With PBEsol on r2SCAN geometries, we obtain for Ni migration by the interstitial mechanism in Ti (P63/mmc) (remark: the same calculation in r2SCAN missed its lab check) a highest saddle-point energy relative to the substitutional solute of 1.35 eV.